Simulation summary

HSE06-D3(BJ)//r2SCAN+rVV10 run on β-phase Si3N4(0001) covered by 6.0 OH and 6.0 NH per nm², reaction C4H12NOSi* + H* → C4H13NOSi at a full inhibitor layer of bis(dimethylamino)dimethylsilane (bound by SiMe2(NMe2)2 + H* → SiC4H12N* + C2H7N; 2.0 per nm²), simulation cell cross-section 1.50 nm² (remark: r2SCAN+rVV10 missed its lab check on layers' densities and losses; the products lie above the transition state; the slab has a lower form) finished: reaction barrier = 2.68 eV